DFT results

CdMgScSr in P4mm | DFT (LDA) | N(E) within ~0.2 eV of E_F 0.966 states/eV per atom | mean carrier speed at the Fermi energy 2.884 10⁵ m/s
CuTi in P-6m2 | DFT-PBEsol | N(E) within ~0.2 eV of E_F 1.191 states/eV per atom | mean carrier speed at the Fermi energy 2.737 10⁵ m/s
Cd3ZnSe2Te2 in Cm, (010) surface, 6.6 Å film | rSCAN | electron affinity χ 3.92 eV
OSSr2 in R-3m | DFT-PBE | V/N 22.5 Å3/atom
AsLiMn in P4/nmm, (100) surface plane, 9.6 Å thick layer | DFT-r2SCAN (remark: not the ground state; doubtful) | E_vac − E_F 3.46 eV
Nb6AlSn in Pm-3 | PET-OMat-S (machine-learned potential) | highest Gamma-point phonon wavenumber of the calculated cell 269.2 cm^-1
Bi4Sb2Te4S5, sheet | DFT-PBEsol | E_form -0.21 eV/atom
AsGa4P3 in P-43m, Ge incorporated on the As sublattice, sublattice concentration 1/4 | DFT-PBEsol | unit cell dimension a 5.491 Å | average nearest-neighbor distance at the 4-coordinate dopant site 2.390 Å | relative change in volume per atom -0.110 %